optB88-vdW gives ZnN6 [C2] (remark: doubtful) a CBM effective mass of 1.40 mₑ. r2SCAN+rVV10 predicts that MgCdZn3Se5 [R3m] has a CBM effective mass of 0.13 mₑ. TASK predicts that Cu2ScYO2Se2 [P4mm] has a CBM effective mass of 2.00 mₑ. r2SCAN+SOC gives In2BaSe4 [I422] (remark: doubtful) a CBM effective mass of 0.35 mₑ. r²SCAN gives PdRb2F3Cl [Amm2] (remark: doubtful) a CBM effective mass of 2.11 mₑ. r2SCAN+D3(BJ) predicts that Ga2CaSiN4 [I-42m] has a CBM effective mass of 0.24 mₑ. HSE06 gives Zn3Mg3S4Te2 [P3m1] a CBM effective mass of 0.21 mₑ. PBEsol predicts that Mg2SrPAs [I4mm] has a CBM effective mass of 0.25 mₑ.